First-principles data

formula & space group & case & functional & remark & result \\
\hline
cesium hexaiodozirconate & Fm$\bar{3}$m, No. 225 & - & GGA-PBE & - & calculated direct gap E$_{g}$,dir 1.806 eV \\
AuCdSn2 & P-3m1 & -1.5% biaxial strain in the (10-10) plane & PET-OMat-S (machine-learned potential) & - & strain energy 1.950 meV per atom; average in-plane stress (tensile positive) -0.837 GPa \\
yttrium orthoscandate & P6$_{3}$/mmc, No. 194 & +1.6% uniaxial deformation along [1$\bar{1}$00] & GGA-PBEsol & doubtful & directionally averaged hole effective mass (harmonic mean) 1.363 m₀ \\
ordered Sc$_{0.5}$Al$_{0.5}$N & Pna2$_{1}$, No. 33 & -0.75% biaxial strain parallel to (100) & GGA-PBEsol & - & V/N 11.8 A^3/atom \\
Cd$_{2}$MnO$_{4}$ & Fmmm, No. 69 & 7.5 GPa & DFT-LDA & - & net magnetization 0.00 μB per atom \\
MnNiGeSn & F$\bar{4}$3m, No. 216 & - & MS2 & - & net magnetization 1.13 μB per atom \\
indium(II) sulfide & - & two-dimensional crystal, +3.2% in-plane uniaxial strain perpendicular to the shortest lattice vector & r²SCAN & - & effective mass of electrons 0.24 m₀ \\
HfTi$_{2}$N$_{3}$ & P$\bar{3}$m1, No. 164 & - & TPSS & - & electronic DOS in a window of about ±0.2 eV centered on the Fermi energy 0.357 states/eV per atom \\